| Crystal | Symmetry | Case | Method | Remark | Result |
|---|---|---|---|---|---|
| wurtzite-type AlN with scandium substituted on 16.7% of the cation sites | - | (0001) film under -2% biaxial strain, one quasirandom Al40Sc8N48 supercell, lowest of the unconstrained polarization-reversal paths found, 48 f.u. reversed | r2SCAN+rVV10 | not checked against measurements | energy barrier for polarization reversal 87.0 meV per formula unit |
| AlN(10-10), with one NH2 on each top Al and one H on each top N | - | band of the N-C stretch of CH3 bonded to N (mixed with the N-C stretch of CH2 bonded to C and N; skeletal bend at Hf bonded to five N; the highest in wavenumber of 3 such; one mode per cell) at the reacting site after the step N-H* + Hf(NEtMe)4 → N-Hf(NEtMe)3* + HNEtMe, 0.9 nm² cell | GGA-PBEsol | not checked against measurements; the product may have lower forms; rough, from few k-points | per-cell infrared absorption intensity summed over x and y in the surface plane 74 km/mol |
| bare RuAl(110) | - | Cl atom (bonded to Si, and to Ru of the surface; one of 2 alike) of intact adsorbed SiH2Cl2, coverage 1.00 per nm² | r2SCAN+rVV10 | at best metastable, as a reacted form is lower | Cl-Si bond distance 2.06 Å; Cl–Ru(surf) bond length 2.61 Å; perpendicular height above the outermost heavy atom of the adsorbate-free substrate 2.7 Å |
| amorphous-phase InGaZnO4 | - | O atom (bonded to 1 Ga and 3 Zn at 1.89 to 2.17 Å), undefected host, quenched structure no. 5 | r2SCAN with semicore states | such values missed their lab check; a learned potential made the glass | NQCC C_Q for ¹⁷O 4.47 MHz |
| hydrogenated amorphous silicon carbonitride (a-SiCN:H, 39 at.% H, Si36N22C28H54 cell) | - | reaction Si-N + HCl → Si-Cl + H-N of one molecule with one Si-N bond, one representative bond, length 1.77 Å, reacting Si center with 1 N and 3 C neighbors, departing N with 3 Si at 113° and 119° relative to the bond | PBE0-D3(BJ) on r2SCAN+rVV10 geometries | the glass is a bond-switching model | theoretical E_g (Γ point, unreacted cell without the molecule) 5.49 eV; theoretical Γ-point band gap of the supercell in the pre-reaction complex 5.51 eV; theoretical Γ-point band gap of the product supercell 5.36 eV |
| reaction RuOBr2(g) + e⁻ → RuBr2⁺(g) + O⁻(g) + e⁻ | - | - | ωB97M-V//ωB97X-D3(BJ) | not checked against measurements; unsure, as CCSD(T) disagrees; a ground state's spin is unsure | reaction threshold energy from thermochemistry at 0 K 12.03 eV |
| Ti2CN | I4_1/amd | diffusion of interstitial Ru, atomically ordered alloy | optB86b-vdW on r2SCAN geometries | not checked against measurements | migration energy along [100] 0.75 eV; migration barrier in all three dimensions 0.93 eV; highest saddle-point energy along the Ru diffusion path relative to bulk Ru 9.56 eV |
| Si3Ge (P-4m2) at a substitutional Ga doping level of 1.5×10²¹/cm³ (12.5% of Ge positions) | - | chemically ordered alloy, periodic neutral impurities, r2SCAN lattice of the undoped host, spin-orbit coupling neglected | TASK on r2SCAN geometries | the same calculation in HSE06 missed its lab check | conductivity effective mass of the undoped host with the same number of holes in the rigid-band model 0.344 m_0; unscreened plasma energy of the undoped host in the rigid-band approximation at the same hole concentration 2.46 eV |
| amorphous 1:1:2 indium-gallium-zinc oxide | - | O atom (neighbours Ga at 1.81 Å (which has 4 O), Zn at 2.04 Å (4 O), In at 2.13 Å (5 O)), melt-quench model no. 2, without defects, 1 eV smearing, energy calibration from the experimental ZnO peak position | r2SCAN with half a core hole | not checked against measurements; a learned potential made the glass | O K-edge XANES peak height (absolute cross section, peak 1 of 2) 1.21 Mb; O K-edge XAS intensity at the top of peak 2 of 2 (as a cross section) 0.47 Mb |
| formation of Cu(CH3N(CH2)CH2CH(CH3)O)(dmap) and H2 from Cu(dmap)2 and atomic hydrogen by gas-phase abstraction | - | dmap: 1-dimethylamino-2-propoxide | transition-state theory with Eckart tunneling on PW6B95-D3(BJ)//ωB97X-D3(BJ) | not checked against measurements; spin-contaminated | log₁₀[k_∞(100 °C)/(cm³ molec⁻¹ s⁻¹)] -13.2; log₁₀[k_∞(200 °C)/(cm³ molec⁻¹ s⁻¹)] -12.7; log₁₀[k_∞(300 °C)/(cm³ molec⁻¹ s⁻¹)] -12.4; log₁₀[k_∞(400 °C)/(cm³ molec⁻¹ s⁻¹)] -12.2 |
| θ-alumina | - | N_O, most stable geometry for each charge state | HSE | not checked against measurements | relaxation volume in charge state -1 with the Fermi level at the valence band maximum 3.6 Å^3; V_rel (q = -1, E_F = CBM) -3.7 Å^3; strain derivative of the defect formation energy, dE_f/dε, for biaxial tension in the (001) plane, q = -1, E_F at the VBM -79 meV/%; formation energy strain slope, uniaxial tension ∥ [100], q = -1, E_F − E_VBM = 0 -29 meV/% |
| ScAuAl | P-62c | structure optimized with r2SCAN | r2SCAN + SOC + Boltzmann transport with a constant mean free path | not checked against measurements | relative resistivity change in a transverse magnetic field (orbital effect, averaged over three axes, B times mean free path of 100 T nm) 2.1 %; relative resistivity change in a transverse magnetic field (orbital effect, averaged over three axes, B times mean free path of 1000 T nm) 38 %; three-axis-averaged longitudinal orbital magnetoresistance at Bλ = 100 T·nm 0.61 %; three-axis-averaged longitudinal orbital magnetoresistance at Bλ = 1000 T·nm 8.6 % |
| gas-phase reaction MoF6 + Si(CH3)(OSiH3)3 → Mo(CH3)F5 + SiF(OSiH3)3 | - | second reactant: a molecular model of a methyl; surface modeled: a low-k organosilicate | ωB97M-V//ωB97X-D3(BJ) | - | Eckart tunnelling factor κ at 100 °C for the highest TS 1; Eckart tunnelling factor κ at 200 °C for the highest TS 1; Eckart tunnelling factor κ at 300 °C for the highest TS 1; Eckart tunnelling factor κ at 400 °C for the highest TS 1 |
| reaction [SeO2(OH)2](aq) ⇌ [SeO3(OH)]⁻(aq) + H⁺(aq) | - | - | ωB97M-V/SMD//B3LYP-D4 with no outer waters and a literature proton hydration energy | this method missed its lab check; the method's mean absolute error on like measurements is 4.1 log units | pK_a at 25 °C -7.0; standard-state reaction Gibbs free energy (25 °C) -39.9 kJ/mol |
| β-Si3N4(0001) with 6.0 NH2 and 6.0 NH per nm² | - | etch step (*N)2(*NH)Si(CF3) + H2O(g) → (*N)2Si(CF3)(OH) + *NH2 (H2O breaking the Si-N back bond (to *NH)), 1.50 nm² cell | rev-vdW-DF2//r2SCAN+rVV10 | not checked against measurements | pre-reaction adsorption energy, negative for a bound state -0.43 eV; reaction energy from the separated reactants to the product 1.71 eV |
| HfCl4 on an unpassivated Si(100) wafer surface, p(2×2) with buckled dimers | - | adsorbed as the whole molecule, 0.85 per square nanometre | r2SCAN+rVV10 | this method missed its lab check; at best metastable, as a reacted form is lower in r2SCAN+rVV10 | E_ad (negative values indicate attraction to the surface) -1.61 eV |
| H_i defect in amorphous In-Ga oxide, cation ratio In:Ga = 1:1 | - | 180-atom cell, configuration 2 | r²SCAN | a learned potential made the glass; not checked against measurements; the RPA puts such levels lower in energy; the trap may ionise in a larger cell | (+1/-1) charge transition level below the conduction band minimum, between the most stable site of each charge state -0.99 eV |
| dissociative attachment process e + RhBr(CO)3 → Br + Rh(CO)3⁻ in the gas phase | - | - | r2SCAN-D4//ωB97X-D3(BJ) | not checked against measurements | reaction threshold energy from thermochemistry at 0 K 0.69 eV |
| amorphous In-Ga-Zn oxide (In:Ga:Zn = 1:2:1) | - | O atom (bonded to 2 In, 1 Ga and 1 Zn; 3.50 Å from the defect) at an O vacancy holding one H (charge +1; as H on metal; the missing O was bonded to 2 In and 1 Ga; nearest metals In at 2.0 Å, In at 2.1 Å, Ga at 3.0 Å, In at 3.3 Å and Zn at 3.3 Å) | r²SCAN | not checked against measurements; a learned potential made the glass; without the cell's charged background, about 0.2 eV higher per unit of positive charge; with the core hole its sign may differ | initial-state O 1s core-level shift (CLS) from the mean O binding energy in the defect-free film 0.03 eV; defect-induced initial-state shift in the O 1s binding energy of the same atom 0.02 eV |
| single ruthenium adatom on ruthenium (0001) with aluminum on a quarter of the top-layer lattice sites | - | - | transition-state theory on PBEsol | not checked against measurements; functionals disagree on its spin; the added element's arrangement is assumed | hop frequency per pathway in the easiest direction at 25 °C 0.27 s⁻¹; hop frequency per pathway in the easiest direction at 100 °C 120 s⁻¹; hop frequency per pathway in the easiest direction at 250 °C 120000 s⁻¹; hop frequency per pathway in the easiest direction at 400 °C 5.3e+06 s⁻¹ |
| SiH adlayer on Si-terminated NbSi2(10-12) | - | surface cell area 1.53 nm² | rev-vdW-DF2 | not checked against measurements; the surface itself rearranges; at best metastable in rev-vdW-DF2 | average formation energy per adsorbate at a coverage of 15.0 nm⁻², relative to gas-phase SiH4 and H2 -0.09 eV |
| (111)[1-10] symmetrical tilt grain boundary in C11b WSi2 | - | - | GGA-PBEsol | not checked against measurements | grain boundary formation energy 2.006 J/m2 |
| LaPdTl | P-62m | structure optimized with r2SCAN | LAK | - | mean Fermi velocity v_F 4.33 ×10⁵ m/s |
| amorphous ternary oxide containing indium and zinc in a mole ratio of 1 to 2 | - | O atom (bonded to 2 In and 2 Zn; 3.41 Å from the defect) at interstitial H (charge +1; as a hydroxyl; nearest metals Zn at 2.5 Å, In at 2.5 Å, In at 2.7 Å, In at 2.7 Å and In at 2.8 Å) | HSE06 on r2SCAN geometries | such values missed their lab check; a learned potential made the glass | NQCC C_Q for ¹⁷O -1.93 MHz |